compound  space group  method  result
C16H13N3O3  R3  r²SCAN + spin-orbit coupling  bandgap (r2SCAN, SOC included) 3.03 eV
Y6CoNi  Pmc21  r2SCAN  volume per atom 26 Å³/atom
Au3Ga2Bi  Pmmn  r2SCAN  electronic DOS at the Fermi energy 0.30 per eV per atom
Rb2NaLuCl6  Fm-3m  r²SCAN+rVV10  convex hull distance ΔE_hull 8 meV atom⁻¹; cohesive energy (E_coh) 3.99 eV atom⁻¹; calculated density 3.40 g/cc